Q: What does optB88-vdW give for ordered KCd0.5Zn0.5F3 (Fm-3m) (in the Rb2CdZnF6 lattice)?
A: The calculated lowest direct band-gap energy E_dir is 3.453 eV.

Q: What does PBEsol0 give for Cl3Ge (R-3) (under 3 GPa pressure)?
A: The calculated lowest direct band-gap energy E_dir is 5.739 eV and the optical transition energy (median) is 10.95 eV.

Task: estimate the B1WC result for Hf4SnS6Se4 (P3m1) (at 0.5 GPa).
Answer: calculated lowest direct band-gap energy E_dir 2.190 eV

Task: estimate the DFT (r2SCAN) result for Li3NbO4 (C2/m).
Answer: calculated lowest direct band-gap energy E_dir 2.857 eV

Q: What does rev-vdW-DF2 give for CI4 (I-42m)?
A: The calculated lowest direct band-gap energy E_dir is 0.778 eV.

Task: estimate the hybrid DFT (HSE06) result for Al2Mg3O8Si (Cm) ((010) in-plane biaxial strain of +1%).
Answer: calculated lowest direct band-gap energy E_dir 5.396 eV

Task: estimate the DFT (PBEsol) result for CrMgO6PbZn (R3).
Answer: calculated lowest direct band-gap energy E_dir 0.826 eV

Task: estimate the hybrid DFT (HSE06) result for Na2SiTe4Zn (I-4).
Answer: calculated lowest direct band-gap energy E_dir 2.634 eV and hole effective mass (harmonic mean over directions) 0.447 m₀